Formula  Space group  Case  Theory  Result
intermetallic RuPd5  P-62m  -  r2SCAN+rVV10  density of states within about 0.2 eV of the Fermi level 1.801 states/eV per atom
CoNiGeSi  Pmc21  -  PBEsol  density of states within about 0.2 eV of the Fermi level 0.367 states/eV per atom; shear modulus (Hill average) 77.61 GPa; Young's modulus (Hill average) 203.9 GPa; Poisson's ratio (Hill average) 0.314; longitudinal speed of sound in a polycrystal 6.215 km/s; transverse speed of sound in a polycrystal 3.239 km/s
MnB4  Pnnm  -  PBEsol  density of states within about 0.2 eV of the Fermi level 0.184 states/eV per atom; spin polarisation near the Fermi level -14.81 %; largest spin moment on one atom 0.536 μB
ScNiPdIn  F-43m  -  LDA (VWN)  density of states within about 0.2 eV of the Fermi level 0.568 states/eV per atom; mean Fermi velocity 5.492 10⁵ m/s
Nb5Cr  Cmmm  -  optB86b-vdW  density of states within about 0.2 eV of the Fermi level 1.304 states/eV per atom
NiCu4  I4/m  +2.4% biaxial strain in the (001) plane, other dimensions held  HSE06  density of states within about 0.2 eV of the Fermi level 0.298 states/eV per atom; energy relative to the unstrained cell 11.80 meV/atom; mean in-plane stress, positive in tension 6.424 GPa
Zr4B2SbS  P-6m2  -  r²SCAN  density of states within about 0.2 eV of the Fermi level 0.402 states/eV per atom
intermetallic Sc3Ti3In2  Amm2  -  optB88-vdW  density of states within about 0.2 eV of the Fermi level 1.460 states/eV per atom; spin polarisation near the Fermi level -22.96 %; largest spin moment on one atom 0.456 μB